Calculated properties

Within r2SCAN+rVV10, ZnBeSi₂O₆ in R3̄ (remark: without LO-TO splitting) is found to have a maximum zone-center phonon frequency (no LO-TO splitting) of 1083 cm⁻¹.